LiFeAlF6 (C2, No. 5) by r²SCAN+U → crystallographic density D_x 3.65 g/cc, energy above the convex hull of competing phases 2 meV atom⁻¹
AcPdBi (F-43m) by r²SCAN+rVV10 → crystallographic density D_x 10.17 g/cc, energy above the convex hull of competing phases 7 meV atom⁻¹, cohesive energy (E_coh) 4.64 eV/atom
MgNiH3 (Pm-3m) by DFT-r2SCAN → crystallographic density D_x 3.92 g/cc, energy above the convex hull of competing phases 32 meV atom⁻¹, cohesive energy (E_coh) 2.86 eV/atom, DOS at the Fermi level 0.12 per eV per atom
SrLaTaO5 (C2, No. 5) by r²SCAN+rVV10 → crystallographic density D_x 7.45 g/cc, energy above the convex hull of competing phases 23 meV atom⁻¹, cohesive energy (E_coh) 7.09 eV/atom